DFT results

compound & symmetry & system & theory & result \\
\hline
ZnGa2Po2Te2 & C2 & - & HSE & calculated energy gap 0.8 eV \\
Ir5 Sr1 Zn7 & C2, #5 & $\mathrm{Ga_{Zn}}$ center (next to 4 Ir and 6 Zn), 1 in 14 & r²SCAN & a-axis lattice constant 10.37 Å; b-axis lattice constant 8.562 Å; unit cell dimension c 5.512 Å; average distance from the dopant site to its 10 nearest neighbors 2.715 Å; relative variation of the volume per atom 0.133 % \\
Nb1 Ni4 & Imma, #74 & (001) face, 18.3 Å film & r²SCAN & WF 4.8 eV \\
Sb1 Te1 Y2 & P4/mmm, #123 & $\mathrm{Ge_{Sb}}$ center, 1 in 8 & r2SCAN+SOC & electronic density of states near the Fermi level (within about 0.4 eV) 0.335 states/eV per atom \\